First-principles data

Within r2SCAN+rVV10, Na2YGaCl6 in R3 is found to have a mean Bader charge (Na) of 0.88 e, a mean Bader charge (Y) of 2.18 e, a mean Bader charge (Ga) of 0.77 e and a mean Bader charge (Cl) of -0.79 e.